Computed values

With r2SCAN meta-GGA, we obtain for monoclinic Ca1 Ge1 Ir1 O5 in C2/c a calculated direct gap E_g^dir of 0.26 eV.